{"compound": "Hg2BeTe3", "space_group": "Imm2", "method": "r2SCAN", "volume [Å³/atom]": 30.6}
{"compound": "Au2BrCl3(011) surface", "space_group": "P-1", "method": "r²SCAN+rVV10", "surface energy [J/m2]": 0.14}
{"compound": "TlMnF6", "space_group": "P-1", "method": "DFT (HSE06)", "band gap of the HSE06 run from which G0W0 starts [eV]": 3.24}
{"compound": "Mg2Rh3Si(100) surface", "space_group": "Cmmm", "method": "r2SCAN", "surface energy [J/m2]": 1.82}